Simulation summary

potassium indium sulfide (KInS) in #11 was studied in mBEEF, where its heat of formation equals -0.83 eV atom⁻¹.
Within DFT-PBEsol, SnSeTe in C2/m is found to have a theoretical density of 6.576 g/cc, an avg. NN distance r_NN of 2.847 Å, a cell length a of 13.07 Å, a unit-cell parameter b of 4.063 Å, a lattice parameter c of 7.082 Å and a lattice angle β of the conventional cell of 119.1 degrees.
KSScTe in #160 was studied in DFT (r2SCAN), where its mean clamped-ion dielectric constant equals 6.578 and its polarization-averaged long-wavelength refractive index equals 2.565.
Within hybrid DFT (HSE06), C4HfMoSi2 in #156 (remark: doubtful: the cell is unstable against strain in DFT) is found to have a stiffness matrix element C11 of 323.4 GPa, a stiffness matrix element C12 of 166.8 GPa, a stiffness matrix element C13 of 115.2 GPa, a stiffness matrix element C33 of 427.5 GPa and a stiffness matrix element C44 of -110.8 GPa.